Crystal; Space group; Case; Theory; Remark; Weakest principal silicon-29 hyperfine coupling [MHz]; ²⁹Si A-tensor principal component of second-largest magnitude [MHz]; ²⁹Si HF tensor principal value A_ii (largest in magnitude) [MHz]
4H-SiC; P63mc; Cl on C's site, 4H polytype, charge 0, spin 1/2, on the hexagonal site of C, about Cs symmetry, nucleus: Si with 3 C at 1.83 Å, 1 Cl at 2.51 Å and 3 Si at 2.63 to 2.64 Å, with the most spin; hybrid DFT (HSE06); the isotropic part lacks core polarization; -99.1; -99.1; -240